Compound & Case & Theory & Remark & Shortest bond length Al-O [Å] & Longest bond length Al-O [Å] & Bond length Al-Cl (to the adsorbate) [Å] \\
\hline
bare, unpassivated amorphous Al2O3 & surface Al atom (bonded to 3 O, and to Cl of the adsorbate; 0.2 Å below the adsorbate-free surface's top heavy atom) beside reacted SiCl4 (split into Cl2Si (on O) and 2 × Cl (on Al)), coverage 0.90 per nm² & r2SCAN+rVV10 & one small patch, and a learned potential made the glass; other products may be lower & 1.72 & 1.81 & 2.13 \\